Calculated properties

Formula; Symmetry; System; Theory; Remark; Result
3-hexyne adsorbed on dried amorphous SiO2, with strained, exposed Si and 1.4 free OH per nm²; -; coverage 0.69 per nm², reacted: 1 of its C on 1 Si, 1 of its C on 1 O, inserted into a surface bond, and in the surface 1 Si-O bond opened; r2SCAN+rVV10; "this method missed its lab check; one small patch, and a learned potential made the glass; the surface is metastable, as it has a lower form; other products may be lower"; reaction energy for chemisorption from the gas, with reaction at the surface (negative = exothermic) -2.05 eV
gaseous SiHFBr2; -; name: dibromofluorosilane; CCSD(T)//ωB97X-D3(BJ); -; "vertical IP 11.17 eV; adiabatic ionization potential 10.69 eV"
Mo(110) (bare) against a-Si3N4 terminated by NH2 at 4.3 per nm² and NH at 4.3 per nm²; -; "initial uptake of Mo(CO)6 after the inhibitor butanal (100 Pa; a full layer wherever it stays), precursor pressure at the surface 10 Pa"; transition-state theory on rev-vdW-DF2//r2SCAN+rVV10 (no better than guessing on published processes); "this method missed its lab check on sticking probabilities; first steps on ideal surfaces, not a film's selectivity; one patch of a glass that a learned potential made; the slab has a lower form; this approach missed its lab check on selectivity; uptake on Mo(110) may be too low"; "log10 of the Mo(110)/Si3N4 uptake rate ratio at 150 °C -38.5; log10 of the Mo(110)/Si3N4 uptake rate ratio at 250 °C -31.7; log10 of the Mo(110)/Si3N4 uptake rate ratio at 350 °C -27.2"
α-alumina; #167; point defect Va_O, charge +1, spin 1/2, about C2 symmetry, nucleus: Al with 5 O at 1.84 to 1.95 Å, with the most spin, mean of 2 alike; r2SCAN on HSE06 geometries; the isotropic part lacks core polarization; "²⁷Al Fermi contact coupling A_iso 145 MHz; axial part b of the aluminum-27 hyperfine interaction (A∥ = A_iso + 2b) 12.7 MHz"
Ru(dmbd)(CO)2 adsorbed on Al-terminated RuAl(100); -; dmbd: 2,3-dimethylbutadiene; rev-vdW-DF2; -; "closest Ru(ads)–Al(surf) contact 2.67 angstrom; nearest-neighbor distance from adsorbate Ru to surface Ru 3.10 angstrom; closest C(ads)–Al(surf) contact 2.25 angstrom; maximum C-C bond length within the adsorbate 1.52 angstrom; maximum Ru–C bond distance in the adsorbate 2.25 angstrom; adsorbate C–O bond length 1.17 angstrom"
substitutional nitrogen impurity (N_O) in amorphous In-Ga-Zn-O of composition In:Ga:Zn = 1:2:1; -; on the oxygen site formerly bound to gallium at 1.88 Å, zinc at 2.03 and 2.12 Å and indium at 2.32 Å; HISS; "a learned potential made the glass; not checked against measurements, and a related check on crystals missed; a single hole may be bound too weakly; one site in one model"; "(0/1+) charge transition level below the CBM 1.72 eV; (1-/0) charge transition level below the CBM 1.93 eV; (0/1+) charge transition level above the VBM 1.90 eV; (1-/0) charge transition level above the VBM 1.70 eV"
adlayer of Cp on Al/Ir-terminated IrAl(110); -; surface cell area 1.02 nm²; optB88-vdW//rev-vdW-DF2; "not checked against measurements; a forced packing, past saturation"; adlayer formation energy per adsorbate at 4.9/nm², with gaseous CH4 and H2 as reference states 5.92 eV
gas-phase dissociative ionization e⁻ + ZrMeCl2 → ZrCl2⁺ + CH3 + 2 e⁻; -; -; B2GP-PLYP-D3(BJ)//ωB97X-D3(BJ); not checked against measurements; 0 K thermochemical limit for the reaction 10.35 eV